Computed values

alpha-GaO2H by HSE06 → electron complexity factor (HSE06) 1, me* (HSE06, lightest direction) 0.31 m_e, me* (HSE06, heaviest direction) 0.35 m_e, minimum vertical separation between the two lowest conduction bands near the CBM (HSE06) 2.29 eV, assured Nv*K* for electrons (HSE06) 1, assured DOS mass md* for electrons from HSE06 0.32 m_e
BaSiS3 in P21/c by HSE06 → electron complexity factor (HSE06) 4, me* (HSE06, lightest direction) 0.57 m_e, me* (HSE06, heaviest direction) 1.75 m_e, minimum vertical separation between the two lowest conduction bands near the CBM (HSE06) 0.01 eV, assured Nv*K* for electrons (HSE06) 4, assured DOS mass md* for electrons from HSE06 2.32 m_e
Ge5Te4Se in I4/mmm by HSE06 → electron complexity factor (HSE06) 6.2, me* (HSE06, lightest direction) 0.08 m_e, me* (HSE06, heaviest direction) 0.22 m_e, minimum vertical separation between the two lowest conduction bands near the CBM (HSE06) 0.05 eV, assured Nv*K* for electrons (HSE06) 6.2, assured DOS mass md* for electrons from HSE06 0.48 m_e